First-principles data

We ran HSE06-D3(BJ)//r2SCAN+rVV10 with a ωB97M-V cluster correction on the reaction O-H* + InMe2(dmp) → O-InMe(dmp)* + CH4 (first ligand exchange; dmp = 3-dimethylaminopropyl) on hydroxylated α-cristobalite SiO₂(101) (single silanols, 4.9 OH/nm²) (lateral cell size 1.63 nm²) (remark: r2SCAN+rVV10 missed its lab check on barriers; includes a rearrangement after desorption) and found that its overall activation energy (maximum energy increase from any state to any later state, including desorption) is 0.85 eV.
We ran HSE06-D3(BJ)//r2SCAN+rVV10 on the reaction O-H* + SiH(NMe2)3 → O-SiH(NMe2)2* + HNMe2 (first ligand exchange) on chlorinated α-Al₂O₃(0001) with 5.1 terminal Cl/nm² and 5.1 bridging OH/nm² (lateral cell area of 1.37 nm²) (remark: r2SCAN+rVV10 missed its lab check on barriers; the path ends above the lowest product, and the step's own rise may be far lower) and found that its overall activation energy, largest rise from any state to a later one, with desorption included is 2.88 eV.
When the ligand transfer F* + AlCl(CH3)2 → Cl* + AlF(CH3)2, which hands Cl to a top Zr atom (originally bonded to 6 F) on ZrF₄ (β polymorph), (100) surface (A = 1.54 nm² per surface cell) is calculated with HSE06-D3(BJ)//r2SCAN+rVV10 (remark: r2SCAN+rVV10 missed its lab check on barriers; a higher saddle may lie on the way; a lower path may exist; a more strongly bound state lies off this path), the overall energy barrier, desorption included (largest energy rise from any state to any later state) is 1.73 eV.
When outward N diffusion at IrSi(011) (Si-terminated) (lattice parameters ordered b < a < c, most weakly bound atom from the N adlayer of 5.1 atoms nm⁻² (4 per cell), remaining adatoms untouched on the surface, moving from its lowest-energy site at 2.15–4.3 Å depth to its lowest-energy site at 0–2.15 Å depth) is calculated with RPBE on rescaled rev-vdW-DF2 geometries (remark: not checked against measurements; the layer reconstructs the surface, and other reconstructions may be lower; a whole plane shifted sideways, so it may depend on the slab's size), the overall electronic energy barrier (w/o ZPVE) is 1.84 eV.
We ran BEEF-vdW on rescaled rev-vdW-DF2 geometries on inward hopping of N at the Mo (111) facet (N coverage 9.7 nm⁻² (5 per cell), least strongly bound atom, lowest-energy adsorption site → lowest-energy subsurface site (depth ≤ 2.15 Å), others stay on the surface) (remark: not checked against measurements; the layer reconstructs the surface, and other reconstructions may be lower; a whole plane shifted sideways, so it may depend on the slab's size; the saddle leads to a state with another adatom moved) and found that its overall electronic energy barrier (w/o ZPVE) is 2.16 eV.
When the etch step *Hf + *OH + HF(g) + HF(g) → *Hf-F + HF(g) + H2O(g) (HF turning OH into H2O, with a second HF as the proton's relay) on hydroxylated monoclinic HfO2(-111), with 2.3 terminal OH and 2.3 bridging OH per nm² (1.31 nm² cell) is calculated with ωB97M-V//r2SCAN+rVV10 (remark: not checked against measurements; a better way to the gas may need less; no saddle was found), the overall energy barrier, desorption included (largest energy rise from any state to any later state) is 2.40 eV.
We ran RPBE//r2SCAN+rVV10 on the reaction N-H* + N-Ta(NH2)4* → (N)2Ta(NH2)3* + NH3 (condensation; following N-H* + TaCl5 → N-TaCl4* + HCl and then N-TaCl4* + NH3 → N-TaCl3(NH2)* + HCl and then N-TaCl3(NH2)* + NH3 → N-TaCl2(NH2)2* + HCl and then N-TaCl2(NH2)2* + NH3 → N-TaCl(NH2)3* + HCl and then N-TaCl(NH2)3* + NH3 → N-Ta(NH2)4* + HCl; the grafted Ta is bonded to one N of the surface) on AlN(10-10) surface terminated by one NH₂ per top-layer Al and one H per top-layer N (lateral cell area of 0.93 nm²) (remark: not checked against measurements; a surface group had already gained or lost an atom, unlike in the equation; the path ends above the lowest product, and the step's own rise may be far lower; the starting fragment isn't quite the equation's) and found that its overall activation energy, largest rise from any state to a later one, with desorption included is 0.53 eV.
We ran r2SCAN+rVV10 on the reaction O-H* + O-Ta(NMe2)4* → (O)2Ta(NMe2)3* + HNMe2 (later ligand exchange; following O-H* + Ta(NMe2)5 → O-Ta(NMe2)4* + HNMe2; the grafted Ta is bonded to one O of the surface) on hydroxylated hexagonal-phase La₂O₃ (0001) (OH coverage = 10.0 nm⁻²) (lateral cell area of 1.20 nm²) (remark: this method missed its lab check on barriers; the path ends above the lowest product, and the step's own rise may be far lower) and found that its overall activation energy, largest rise from any state to a later one, with desorption included is 1.12 eV.
We ran BEEF-vdW on rescaled rev-vdW-DF2 geometries on out-diffusion of B at Si-terminated C49-TiSi₂(021) (axes a < c < b, 1.2 B atoms/nm², from its most stable site 2.37 to 4.73 Å deep to that up to 2.37 Å deep) (remark: not checked against measurements; the real surface would probably be partly covered by its own adatoms; a host atom moved far off its site; the saddle leads to a state with a displaced host atom) and found that its overall electronic energy barrier (w/o ZPVE) is 1.20 eV.
When the ligand transfer F* + SiCl4 → Cl* + SiFCl3, which hands Cl to a top Al atom (originally bonded to 5 F) on α-AlF₃(11-20) slab (A = 1.39 nm² per surface cell) is calculated with HSE06-D3(BJ)//r2SCAN+rVV10 (remark: r2SCAN+rVV10 missed its lab check on barriers; a more strongly bound state lies off this path), the overall energy barrier, desorption included (largest energy rise from any state to any later state) is 0.53 eV.
When the reaction Ta-N-H* + AlCl3 → Ta-N-AlCl2* + HCl (next cycle's ligand exchange; following N-H* + TaCl5 → N-TaCl4* + HCl and then N-TaCl4* + NH3 → N-TaCl3(NH2)* + HCl and then N-TaCl3(NH2)* + NH3 → N-TaCl2(NH2)2* + HCl and then N-TaCl2(NH2)2* + NH3 → N-TaCl(NH2)3* + HCl and then N-TaCl(NH2)3* + NH3 → N-Ta(NH2)4* + HCl; the grafted Ta is bonded to one NH of the surface) on β-Si3N4(0001) with 6.0 NH2 and 6.0 NH per nm² (1.50 nm² cell) is calculated with HSE06-D3(BJ)//r2SCAN+rVV10 with a ωB97M-V cluster correction (remark: r2SCAN+rVV10 missed its lab check on barriers; a higher saddle may lie on the way; a lower path may exist; the path ends above the lowest product, and the step's own rise may be far lower), the overall activation energy (maximum energy increase from any state to any later state, including desorption) is 2.17 eV.
We ran rev-vdW-DF2 on S diffusing outward at the Ti(0001) surface (areal density 1.9 S atoms/nm², from the strongest binding site no more than 2.15 Å below the surface to the strongest one on it) (remark: not checked against measurements; magnetic, but relaxed without spin; a whole plane shifted sideways, so it may depend on the slab's size) and found that its overall electronic energy barrier (w/o ZPVE) is 0.25 eV.
We ran rev-vdW-DF2 on outward diffusion of C at the TiN(100) surface (1.4 C atoms/nm², from its most stable site up to 2.15 Å deep to that on the surface) (remark: not checked against measurements; a host atom moved far off its site) and found that its overall electronic energy barrier (w/o ZPVE) is 0.99 eV, its zero-point energy (ZPE) contribution to the activation barrier is -0.03 eV and its pre-exponential factor k0 of the rate coefficient at 300 °C is 1e+13 s⁻¹.
We ran HSE06-D3(BJ)//r2SCAN+rVV10 on the ligand transfer F* + HCl → Cl* + HF, which hands Cl to the added Zn atom (originally bonded to 5 F) on ZnF₂ (110) with one ZnF₂ unit added (A = 1.65 nm² per surface cell) (remark: r2SCAN+rVV10 missed its lab check on barriers; a more strongly bound state lies off this path; the product has a lower form) and found that its overall energy barrier, desorption included (largest energy rise from any state to any later state) is 0.72 eV.
We ran rev-vdW-DF2 on upward diffusion of subsurface nitrogen at the Si/Ti-terminated (210) facet of TiSi (axes b < c < a, 1.0 N atoms/nm², from its most stable site up to 2.15 Å deep to that on the surface) (remark: not checked against measurements; a lower route may have been missed) and found that its overall electronic energy barrier (w/o ZPVE) is 0.68 eV, its zero-point energy (ZPE) contribution to the activation barrier is -0.03 eV and its pre-exponential factor k0 of the rate coefficient at 300 °C is 8.5e+12 s⁻¹.
When inward hopping of F at the Cu (100) facet (the most weakly bound atom of an adsorbed layer of 5.1 F atoms/nm² (3 per cell), with the others left on the surface, from its most stable site on the surface to that 2.15 to 4.3 Å deep) is calculated with BEEF-vdW on rescaled rev-vdW-DF2 geometries (remark: not checked against measurements; a lower route may have been missed; the saddle leads to a state with another adatom moved), the overall electronic energy barrier (w/o ZPVE) is 2.84 eV.